Calculated properties

Crystal; Space group; System; Method; Remark; Result
zinc blende GaAs; No. 216; nearest-neighbor Hᵢ–Se_{As} pair, charge 0, C3v symmetry, local vibrational mode: the highest of 2, mainly a stretch of Ga-H; r2SCAN; -; "mode kinetic energy fraction on the defect H 0.99; displacement angle θ relative to ⟨111⟩ (defect H) 0 degrees"
amorphous indium gallium zinc oxide with an atomic ratio of In:Ga:Zn = 10:1:1; -; "O atom (bonded to 2 In and 1 Zn; 3.39 Å from the defect) at an O vacancy (charge 0; the missing O was bonded to 3 In and 1 Ga; nearest metals Ga at 1.5 Å, In at 2.2 Å, In at 2.2 Å, In at 2.8 Å and In at 3.6 Å)"; HSE06 on r2SCAN geometries; "such values missed their lab check; a learned potential made the glass; the structure isn't a minimum in HSE06; includes a lasting rearrangement of the glass"; ¹⁷O quadrupolar coupling constant C_Q 3.94 MHz